Within r²SCAN+rVV10, the (0001) surface of BN (P63/mmc) (ending in BN over BN) is found to have an outward relaxation of surface B atoms relative to the slab center of 0.00 angstrom and an outward relaxation of surface N atoms relative to the slab center of 0.00 angstrom.

Within DD-RSH-CAM, Se incorporated on the P sublattice (SeP) in Ca3Si8P14 (P21/c, #14) (on the 4e position, fractional coordinates 0.41, 0.1, 0.29) (remark: further charges may be stable) is found to have a (-/+) defect level above the top of the valence band of 1.17 eV and a (-/+) defect level below the bottom of the conduction band of 0.38 eV.

Within r2SCAN, the (310) facet of γ-Li3PO4 (outermost layer 2 Li (out of Li6P2O4), subsurface O, O, Li4P2O4 (out of Li6P2O4) and O, from the bulk band edges) is found to have an EA of -0.32 eV.

Within r2SCAN, the (11-1) facet of CuAlTeSe (Cc, #9) (outermost layer Se, subsurface Al, from the bulk band edges) is found to have an ionization potential of 5.09 eV.

Within r²SCAN+rVV10 with HSE06 band edges, antisite Te on the Se sublattice (TeSe) in skippenite (Bi2TeSe2) (growth conditions giving the lowest defect formation energy) is found to have an E_form (EF at midgap) of 0.06 eV.

P incorporated on the Si sublattice (PSi) in AgCuZnSiTe4 (I-4, #82) was studied in r²SCAN+rVV10 with HSE06 band edges, where its (0/+) defect level above the top of the valence band equals 0.33 eV, its (0/+) defect level below the bottom of the conduction band equals 0.65 eV, its (-/0) defect level above the top of the valence band equals 0.74 eV and its (-/0) defect level below the bottom of the conduction band equals 0.24 eV.

Within HSE06, F incorporated on the O sublattice (FO) in YCo3O6 (C2/m, #12) (8j site at (0.23, 0.33, 0.69)) is found to have a (0/+) defect level above the top of the valence band of 2.59 eV and a (0/+) defect level below the bottom of the conduction band of 1.58 eV.

The (111) facet of MgTiZn2 (P4/mmm, #123) (outermost layer MgTiZn2, subsurface MgTiZn2) was studied in r2SCAN, where its magnetization integrated within the sphere around each topmost Ti atom equals 1.06 μ_B.

Within r²SCAN with HSE06 band edges, N incorporated on the Se sublattice (NSe) in defect chalcopyrite ZnGa2Se4 (I-4, #82) (growth conditions giving the lowest defect formation energy) (remark: further charges may be stable) is found to have an E_form (EF at midgap) of 2.18 eV.

The (010) surface of BaCoN3 (C2/m) (ending in BaCoN3 over BaCoN3) was studied in r2SCAN, where its outward relaxation of surface N atoms relative to the slab center equals -0.11 angstrom, its outward relaxation of surface Ba atoms relative to the slab center equals -0.18 angstrom and its outward relaxation of surface Co atoms relative to the slab center equals -0.03 angstrom.

Within r2SCAN, the (103) facet of BaNbRhAs2 (I-4m2, #119) (outermost layer a half layer of Rh, subsurface As) is found to have a WF of 3.65 eV.

The Ga-As pair (Ga_i–As_N) in wurtzite GaN was studied in r2SCAN, where its (+/3+) defect level above the top of the valence band equals 1.40 eV.

The (001) facet of Ba2Pd4In3Sn (P-4m2, #115) (outermost layer a half layer of Ba, subsurface In) was studied in r2SCAN, where its WF equals 2.32 eV.

A random solid solution of ZnMgO (Zn fraction 0.633) (P63mc, #186) was studied in r2SCAN, where its volume per atom equals 11.8 Å³ per atom.

F on O's site next to a vacancy of Si in ZrSiO4 (I41/amd) was studied in HSE06 (remark: F_O–v_Si(+1) can rearrange into a lower defect; the host may rearrange around F_O–v_Si(+1); F_O–v_Si can rearrange into a lower defect; v_Si(0) can rearrange into a lower defect; the host may rearrange around v_Si(0); v_Si can rearrange into a lower defect), where its binding energy Eb (Fermi level at the valence band maximum, > 0 is attractive) equals 2.00 eV.

La2Ti3VO10 (I-4m2, #119) was studied in r2SCAN, where its Ti–O nearest-neighbor distance equals 1.84 angstrom, its V–O nearest-neighbor distance equals 1.97 angstrom and its La–O nearest-neighbor distance equals 2.48 angstrom.

Within HSE06, the (010) facet of CuSi2P3 (Cc, #9) (outermost layer CuSiP2, subsurface Si2P2, from the bulk band edges) is found to have an ionization potential of 5.20 eV.

Within HSE06, a vacancy on the Sc sublattice (VSc) in LiScO2 (I41/amd, #141) (remark: further charges may be stable) is found to have a (3-/+) defect level above the top of the valence band of 1.39 eV and a (3-/+) defect level below the bottom of the conduction band of 4.37 eV.

Zn3Se2S (Cc, #9) was studied in r2SCAN, where its volume per atom equals 21.6 Å³ per atom.

The (0001) facet of SmAuSn (P63mc, #186) (outermost layer a half layer of Sm, subsurface Au and, on the other side, outermost layer a half layer of Sm, subsurface Sn) was studied in r2SCAN, where its mean surface excess energy per unit area equals 1.28 J m⁻² and its half the trace of the mean surface stress tensor (tensile positive) equals 0.6 N/m.

Antisite Ga on the S sublattice (GaS) in chalcopyrite AgGaS2 (I-42d, #122) (growth conditions giving the lowest defect formation energy) was studied in r²SCAN with HSE06 band edges (remark: further charges may be stable), where its E_form (EF at midgap) equals 2.57 eV.

A vacancy on the Hf sublattice (VHf) in HfI4 (C2/c, #15) (growth conditions giving the lowest defect formation energy) was studied in r²SCAN+rVV10 with HSE06 band edges, where its ΔEf(q = +2) with the Fermi energy at the VBM equals 5.41 eV, its ΔEf(q = +1) with the Fermi energy at the VBM equals 5.58 eV, its ΔEf(q = 0) with the Fermi energy at the VBM equals 5.29 eV, its ΔEf(q = -1) with the Fermi energy at the VBM equals 6.49 eV, its ΔEf(q = -2) with the Fermi energy at the VBM equals 8.17 eV and its ΔEf(q = -3) with the Fermi energy at the VBM equals 11.07 eV.

A random solid solution of Bi2.571Sb1.429GeTe7 (P-3m1, #164) was studied in r²SCAN+rVV10, where its mean nearest-neighbour Bi–Te distance equals 3.15 angstrom and its mean nearest-neighbour Sb–Te distance equals 3.10 angstrom.

Within r2SCAN, the H-Hf pair (H_i–Hf_Y) in cubic Y2O3 is found to have a metastable (+/2+) defect level above the top of the valence band of 3.91 eV and a metastable (0/+) defect level above the top of the valence band of 0.88 eV.